{"compound": "orthorhombic Ca3Zn9Si2", "space_group": "#71", "method": "r2SCAN", "absorption of a small sphere in water (400 to 700 nm) [μm²/μm³]": 15, "absorption of a small sphere in water (700 to 1350 nm) [μm²/μm³]": 4.2}
{"compound": "orthorhombic Ta5Ga2As", "space_group": "#69", "method": "r2SCAN", "elastic constant (C11) [GPa]": 335, "elastic constant (C12) [GPa]": 120, "elastic constant (C13) [GPa]": 102, "elastic constant (C22) [GPa]": 390, "elastic constant (C23) [GPa]": 144, "elastic constant (C33) [GPa]": 364}
{"compound": "monoclinic C6H7N3O", "space_group": "#15", "method": "r2SCAN+rVV10", "electron density of states mass [m_e]": 3.6, "effective density of conduction states at 300 K [per cm³]": 1.7e+20, "distance to the next conduction band [eV]": 0.00, "hole mass [m_e]": 6.5, "hole density of states mass [m_e]": 7.1, "effective density of valence states at 300 K [per cm³]": 4.7e+20}
{"compound": "hexagonal SrPd3Tl2", "space_group": "#191", "method": "r2SCAN", "resistivity times mean free path along worst axis [×10⁻¹⁶ Ω m²]": 56.5}